With DFT (r2SCAN), we obtain for ThCuSi in P6̄m2 a largest atomic magnetic moment of 0.17 μB, a magnetic polarization J of 0.11 T, a magnitude of the spin polarisation of the Fermi-level density of states of 34 % and a ferromagnetic stabilization energy relative to the lowest competing magnetic order of 24 meV per magnetic atom.

Calculations on Na6LiP5O16 in Cc with r2SCAN+rVV10 yield a theoretical band-gap energy of 5.4 eV.

Calculations on lithium peroxide in P6̄m2 with DFT (r2SCAN) yield an electronic dielectric constant of 2.74, a wavenumber of the softest optical phonon of 251 cm⁻¹, a highest Γ-point phonon frequency including LO–TO splitting of 841 cm⁻¹ and a dielectric factor 1/ε∞ − 1/ε0 in the Fröhlich coupling of 0.259.

With DFT (r2SCAN), we obtain for lithium trifluoroberyllate in R3̄ an electronic dielectric constant of 1.69.